First-principles data

| crystal | space group | system | functional | shortest In–P separation, defect charge 0 [Å] | off-center displacement of In (charge state 0) [Å] |
|---|---|---|---|---|---|
| Ga3AlP4 | P-43m | In on Al's site, an ordered alloy | DD-RSH-CAM | 2.51 | 0.00 |